DFT results

* GaAl₂As₃ [I4̄m2]: GFN1-xTB (tight binding) average volume per atom 22.4 Å³/atom
* InAlN₂ [P3m1], pressure: 10 GPa: GW (G0W0@PBE) calculated Eg (direct) 2.135 eV [experiment: Al0.5In0.5N (alloy, wurtzite, P63mc): optical gap = 2.56 eV (film, sputtered on sapphire, degenerate n-type 10^20-10^21 cm-3, Burstein-Moss shifted)]
* LaPt₃Ga₂ [P6/mmm], +2% (0001) biaxial strain: r2SCAN meta-GGA electronic density of states near the Fermi level (within about 0.2 eV) 0.358 states/eV per atom, total energy per atom referenced to zero strain 11.79 meV/atom, direction-averaged in-plane stress σip (positive for tension) 4.925 GPa
* MoSe₂, atomically thin sheet, uniaxially strained in-plane by +2.4%, normal to a shortest lattice vector, remaining dimensions unchanged: HSE03 calculated energy band gap 1.75 eV
* AlNbO4 [Imm2]: DFT-LDA (remark: doubtful) directionally averaged hole effective mass (harmonic mean) 1.642 m_0
* CdMnZnS₃ [Imm2]: PET-OMat-S (machine-learned potential) (remark: not the ground state) formation energy from the elements -0.67 eV atom⁻¹
* Li2BaTa2O7 [I4/mmm], -1.5% uniaxial strain along [110]: r2SCAN meta-GGA CBM effective mass 0.45 m_0
* NaCl-type LaSe: DFT (PBEsol) a 6.019 angstrom, mass density 6.636 g/cc, average nearest-neighbor distance ⟨dNN⟩ 3.010 angstrom [experiment: a = 6.066 Å (NaCl type)]
* wurtzite AlAs, lattice fixed to that of GaAs: HSE06 hybrid DFT calculated Eg (direct) 2.593 eV [experiment: unstrained AlAs (F-43m): smallest direct gap = 3.1 eV (0 K, at zone centre)]
* Cu₂InAlSe₄ [P3̄m1]: DFT (PBE) CBM effective mass 0.13 m_0
* Mn₂PBr [R3m]: rev-vdW-DF2 mass density 4.727 g/cc, average nearest-neighbor distance ⟨dNN⟩ 2.372 angstrom, a 3.474 angstrom, length of lattice vector c 22.25 angstrom, P-site bond length averaged over the 4 nearest neighbours 2.281 angstrom
* BaSrDyTaO₆ [F4̄3m]: DFT (PBE) mass density 7.214 g/cc, average nearest-neighbor distance ⟨dNN⟩ 2.227 angstrom, a 8.489 angstrom, Ta-site bond length averaged over the 6 nearest neighbours 2.004 angstrom
* ScGaGeSiO₇ [P1], -3% (001) biaxial strain: MACE-MPA-0 (machine-learned potential) total energy per atom referenced to zero strain 15.45 meV/atom, direction-averaged in-plane stress σip (positive for tension) -7.178 GPa
* K₅AgS₃ [P6̄2m]: DFT-LDA average volume per atom 30.1 Å³/atom
* Sc₂O₃ [R3m], ε_[112̄0] = +1.2%, uniaxial: rigid-ion Morse (force field) total energy per atom referenced to zero strain 0.572 meV/atom, σ (uniaxial, tension positive) 1.213 GPa
* MgCdZnO₃ [Cm]: DFT-LDA directionally averaged hole effective mass (harmonic mean) 0.464 m_0